Task: estimate the rev-vdW-DF2 result for the reaction of adsorbed ScCl with adsorbed H to give adsorbed Sc and adsorbed HCl on Al/Sc-terminated Al₃Sc(111) (remark: this method missed its lab check; no saddle, and the path may rise further).
Answer: activation energy along the proposed path, from separately adsorbed reactants 2.90 eV

Q: What does RPBE//rev-vdW-DF2 give for the reaction of adsorbed CoCl with adsorbed H to give adsorbed Co and adsorbed HCl on Al/Co-terminated CoAl(110) (remark: the program warned about an electronic state; no saddle was found on the path; the top lies below the separated reactants or products)?
A: The activation energy along the proposed path, from separately adsorbed reactants is 1.83 eV.